Q: What does HSE06 give for the V_O + 2H defect close to the interface of HfO₂/SiO₂ on Si₀.₇₅Ge₀.₂₅(001) strained to match Si (0.9 Å into the amorphous SiO2 from interface 1, the upper (001) face of Si0.75Ge0.25 against SiO2) (remark: one site in one model; not checked against measurements)?
A: The E_bind(2 H) referenced to free atoms, positive for binding, q = 0 for both initial and final states is 5.82 eV, the Eb relative to 2 isolated H atoms (Eb > 0 if bound), EF at the valence band maximum of Si₀.₇₅Ge₀.₂₅ is 5.82 eV, the energy gained on binding 2 isolated hydrogen atoms, Fermi level at mid-gap of Si₀.₇₅Ge₀.₂₅ is 5.82 eV and the Eb(2 H), free-atom reference, positive if bound, EF at EC(Si₀.₇₅Ge₀.₂₅) is 5.82 eV.

Task: estimate the RPBE//r2SCAN+rVV10 result for the reaction O-H* + O-W(NtBu)2(NMe2)* → (O)2W(NtBu)2* + HNMe2 (later ligand exchange; following O-H* + W(NtBu)2(NMe2)2 → O-W(NtBu)2(NMe2)* + HNMe2; the grafted W is bonded to one O and two OH of the surface) on hydroxylated α-Al2O3(0001), with 15.3 bridging OH per nm² (1.37 nm² cell) (remark: r2SCAN+rVV10 missed its lab check on barriers).
Answer: Ea 0.19 eV and activation barrier for the reverse reaction, starting from the adsorbed products 0.15 eV